| formula | space group | system | method | result |
|---|---|---|---|---|
| W2CuAl5 | P4/mmm, tetragonal | uniaxially strained by +0.8% along [100] | SevenNet-l3i5 (machine-learned potential) | strain energy -0.079 meV/atom; axial stress under uniaxial loading (tensile positive) -0.210 GPa |
| MgCdZn2O4 | Pm, monoclinic | uniaxially strained by +2.4% along [010] | DFT (LDA) | calculated smallest direct gap 0.679 eV |
| Y2Sc2InN5 | R3m, rhombohedral | uniaxially strained by -0.75% along [0001] | DFT-PBEsol | mean transverse normal strain 0.155 % |
| Mg2InGaO5 | P63/mmc, hexagonal | - | SevenNet-l3i5 (machine-learned potential) | incompressibility 134 GPa |